| Formula | Method | Remark | Result |
|---|---|---|---|
| RuH(PF2)2(PF3)2* → RuH(PF2)2(PF3)* + PF3* on Ru(0001) | harmonic transition-state theory on RPBE//rev-vdW-DF2 | a bond is so stretched that an adsorbate may be little more than its pieces; the barrier may be far too high, as the path may not begin at the reactant's lowest pose; the path may not begin at the reactant's pose | log10(k1/s⁻¹), forward step, T = 200 °C 5.7; log10(k1/s⁻¹), forward step, T = 300 °C 6.9; log10(k1/s⁻¹), forward step, T = 400 °C 7.7 |
| Rh(CH2CHCH2)(CO)2* + H* -> Rh(CO)2* + CH3CHCH2* on Rh (111) | harmonic transition-state theory on rev-vdW-DF2 | this method missed its lab check on barriers; DFT didn't follow the whole path | log10 of the forward rate constant in s⁻¹ at 200 °C, per site at unit coverages 1.1; log10 of the forward rate constant in s⁻¹ at 300 °C, per site at unit coverages 3.1; log10 of the forward rate constant in s⁻¹ at 400 °C, per site at unit coverages 4.5; log10 of the reverse rate constant in s⁻¹ at 300 °C, per site at unit coverages 5.6 |